Computed values

[HSE] Hg4C4PN7 in P1: conduction-band effective mass = 0.75 mₑ
[GFN1-xTB (tight binding)] In4AlGaN6 in Pm, -1% uniaxial strain along [100]: softest optical mode frequency at q = 0 (negative if unstable) = 61.65 1/cm
[HSE] VHfTaC3 in P-3m1 (remark: doubtful: it includes the strain energy of another functional's geometry): formation enthalpy = -0.75 eV atom⁻¹
[HSE] FeB in Cmcm, shear strain of +4.5% between the [100] and [001] directions (remark: doubtful: the cells may be in different spin or electronic states, so their differences needn't come from the stated change): softest optical mode frequency at q = 0 (negative if unstable) = 105.5 1/cm
[r²SCAN] BaPb3S4 in Cmmm, +0.8% uniaxial strain along [010]: softest optical mode frequency at q = 0 (negative if unstable) = -85.52 1/cm
[r²SCAN] GdMoN3 in Cmcm: isotropic shear modulus μ (Hill approximation) = 71.79 GPa, VRH Young's modulus = 185.6 GPa, largest atomic spin magnetic moment = 6.934 μ_B, Poisson's ratio ν_H in the Hill approximation = 0.292, aggregate compressional wave velocity V_P = 5.886 km/s, polycrystalline transverse sound velocity = 3.188 km/s
[GGA-PBEsol] In2Ga5Sb7 in R3m: softest optical mode frequency at q = 0 (negative if unstable) = 23.04 1/cm, mean phonon thermal conductivity κ_ph at a temperature of 300 K = 10.27 W/(m·K), κ_L perpendicular to c at 300 K = 11.36 W/(m·K), phonon thermal conductivity along the c-axis at 300 K = 8.095 W/(m·K), orientation-averaged phonon thermal conductivity at 300 K for isotopically pure material = 10.39 W/(m·K)
[r²SCAN] HfPtGe2 in P4/nmm: cell volume per atom = 17.0 Å³/atom
[GGA-PBEsol] RuAsS in P21/c, on the lattice of RuAsSe (remark: without LO-TO splitting): highest-frequency Γ mode without LO–TO splitting = 398 1/cm
[GGA-PBEsol] CoSb3 in Im-3: softest optical mode frequency at q = 0 (negative if unstable) = 78.57 1/cm, mean phonon thermal conductivity κ_ph at a temperature of 300 K = 11.38 W/(m·K), orientation-averaged phonon thermal conductivity at 300 K for isotopically pure material = 11.51 W/(m·K) [lab value: thermal conductivity = 10 W/(m K) (skutterudite, 298 K)]
[DD-RSH-CAM+SOC] Bi2TeO6 in Ccce: calculated E_gap = 3.29 eV
[HSE] In2Hf2O7 in C2/m: formation enthalpy = -2.56 eV atom⁻¹